r²SCAN+rVV10 predicts that Nb on Mg's site in MgZnSe2 (P-4m2) (an ordered alloy) (remark: the spin is unsure) has a local magnetic moment on the Nb atom in charge state 0, within its PAW sphere of 1.91 Bohr magnetons.